amorphous SiO2 with an areal OH density of 4.1 groups/nm², reaction O-H* + O-AlEt2* → (O)2AlEt* + C2H6 (later ligand exchange; following O-H* + AlEt3 → O-AlEt2* + C2H6; the grafted Al is bonded to one O and one OH of the surface), 1.45 nm² cell by transition-state theory on rev-vdW-DF2//r2SCAN+rVV10 (remark: r2SCAN+rVV10 missed its lab check on barriers; a higher saddle may lie on the way; one patch of a glass that a learned potential made) → log k (base 10, s⁻¹), 100 °C 6.3, log k (base 10, s⁻¹), 200 °C 7.5, log k (base 10, s⁻¹), 300 °C 8.3, log k (base 10, s⁻¹), 400 °C 8.9
underdense amorphous InGaZnO4 of density 4.75 g/cm³, O atom (bonded to 1 In, 1 Ga and 1 Zn; 3.76 Å from the defect) at an O vacancy holding one H (charge -1; as H on metal; the missing O was bonded to 3 In; nearest metals In at 2.0 Å, In at 2.6 Å, In at 2.9 Å, Zn at 3.1 Å and In at 3.6 Å) by LAK on r2SCAN geometries (remark: such values missed their lab check; a learned potential made the glass; metals trap two of the electrons, and in HSE06 such forms are almost never as stable as charge +1) → ¹⁷O quadrupolar coupling constant C_Q 4.55 MHz